{"compound": "Ta2Te", "space_group": "C2/m", "method": "DFT-r2SCAN", "states at Fermi level with spin-orbit coupling [per eV per atom]": 0.40}
{"compound": "Tm6Ni2Sn", "space_group": "Immm, No. 71", "method": "DFT-r2SCAN", "states at Fermi level with spin-orbit coupling [per eV per atom]": 0.75}
{"compound": "SrPb", "space_group": "Cmcm", "method": "DFT-r2SCAN", "states at Fermi level with spin-orbit coupling [per eV per atom]": 0.36}
{"compound": "Sc4Co3Pt", "space_group": "R-3m", "method": "DFT-r2SCAN", "states at Fermi level with spin-orbit coupling [per eV per atom]": 0.34, "cohesive energy with spin-orbit coupling [eV/atom]": 4.97}
{"compound": "AgTe5", "space_group": "Cm, No. 8", "method": "r²SCAN+rVV10", "states at Fermi level with spin-orbit coupling [per eV per atom]": 0.37}
{"compound": "Pd4Pt3", "space_group": "C2/m, No. 12", "method": "DFT-r2SCAN", "states at Fermi level with spin-orbit coupling [per eV per atom]": 1.25}
{"compound": "MgCoSn", "space_group": "P4/nmm", "method": "DFT-r2SCAN", "states at Fermi level with spin-orbit coupling [per eV per atom]": 0.42}
{"compound": "Y8NiAu2", "space_group": "C2/m, No. 12", "method": "DFT-r2SCAN", "states at Fermi level with spin-orbit coupling [per eV per atom]": 0.75}
{"compound": "SrAu2Si2", "space_group": "I4/mmm, No. 139", "method": "DFT-r2SCAN", "states at Fermi level with spin-orbit coupling [per eV per atom]": 0.30}
{"compound": "LaCePt2Sb2", "space_group": "P3m1, No. 156", "method": "r²SCAN+rVV10", "states at Fermi level with spin-orbit coupling [per eV per atom]": 0.16}
{"compound": "Ta3VMo2", "space_group": "P4/mmm, No. 123", "method": "DFT-r2SCAN", "states at Fermi level with spin-orbit coupling [per eV per atom]": 0.83}
{"compound": "ZnGa2Po4", "space_group": "P-42m, No. 111", "method": "r²SCAN+rVV10", "states at Fermi level with spin-orbit coupling [per eV per atom]": 0.02}
{"compound": "Sc3As2Te", "space_group": "I4/mmm, No. 139", "method": "DFT-r2SCAN", "states at Fermi level with spin-orbit coupling [per eV per atom]": 0.32}
{"compound": "CrNi2Ir2", "space_group": "Immm, No. 71", "method": "DFT-r2SCAN", "states at Fermi level with spin-orbit coupling [per eV per atom]": 1.15, "cohesive energy with spin-orbit coupling [eV/atom]": 5.15}
{"compound": "Yb5Ge4", "space_group": "Pnma, No. 62", "method": "DFT-r2SCAN", "states at Fermi level with spin-orbit coupling [per eV per atom]": 3.73}
{"compound": "W2Mo5", "space_group": "R-3m, No. 166", "method": "DFT-r2SCAN", "states at Fermi level with spin-orbit coupling [per eV per atom]": 0.49}
{"compound": "Y4CuSn8", "space_group": "Pmm2", "method": "DFT-r2SCAN", "states at Fermi level with spin-orbit coupling [per eV per atom]": 0.37}
{"compound": "Tl3U3NpS8", "space_group": "R-3m, No. 166", "method": "r²SCAN+rVV10", "states at Fermi level with spin-orbit coupling [per eV per atom]": 0.36}
{"compound": "La6Ir3O", "space_group": "Cmc2_1, No. 36", "method": "DFT-r2SCAN", "states at Fermi level with spin-orbit coupling [per eV per atom]": 0.63, "cohesive energy with spin-orbit coupling [eV/atom]": 5.68}
{"compound": "AgBiSbS4", "space_group": "Imma, No. 74", "method": "r²SCAN+rVV10", "states at Fermi level with spin-orbit coupling [per eV per atom]": 0.41}
{"compound": "PdPtAl", "space_group": "Pnma, No. 62", "method": "DFT-r2SCAN", "states at Fermi level with spin-orbit coupling [per eV per atom]": 0.34}
{"compound": "GdYPt4Sn2", "space_group": "P-6m2, No. 187", "method": "DFT-r2SCAN", "states at Fermi level with spin-orbit coupling [per eV per atom]": 0.44}
{"compound": "Sc2Pd3Sn", "space_group": "P-3m1, No. 164", "method": "DFT-r2SCAN", "states at Fermi level with spin-orbit coupling [per eV per atom]": 0.48}
{"compound": "MgZrPt", "space_group": "Pnma", "method": "DFT-r2SCAN", "states at Fermi level with spin-orbit coupling [per eV per atom]": 0.63, "cohesive energy with spin-orbit coupling [eV/atom]": 4.97}
{"compound": "NiPd2Pt6", "space_group": "C2/m", "method": "DFT-r2SCAN", "states at Fermi level with spin-orbit coupling [per eV per atom]": 1.23}
{"compound": "Sr3Pd2Au2Ge4", "space_group": "Immm, No. 71", "method": "DFT-r2SCAN", "states at Fermi level with spin-orbit coupling [per eV per atom]": 0.48}
{"compound": "ScAg2Sb", "space_group": "P4/mmm, No. 123", "method": "DFT-r2SCAN", "states at Fermi level with spin-orbit coupling [per eV per atom]": 0.28}
{"compound": "SrNiRhSn2", "space_group": "P4/nmm, No. 129", "method": "DFT-r2SCAN", "states at Fermi level with spin-orbit coupling [per eV per atom]": 0.43}
{"compound": "CaPt2GaAl", "space_group": "I-4m2, No. 119", "method": "DFT-r2SCAN", "states at Fermi level with spin-orbit coupling [per eV per atom]": 0.40}
{"compound": "Au4Zn4Sn", "space_group": "I4/m", "method": "DFT-r2SCAN", "states at Fermi level with spin-orbit coupling [per eV per atom]": 0.30}
{"compound": "Ba2Pt4Ga3Ge", "space_group": "P-4m2, No. 115", "method": "DFT-r2SCAN", "states at Fermi level with spin-orbit coupling [per eV per atom]": 0.55}
{"compound": "Ni2SbTe3", "space_group": "C2/m, No. 12", "method": "DFT-r2SCAN", "states at Fermi level with spin-orbit coupling [per eV per atom]": 0.58}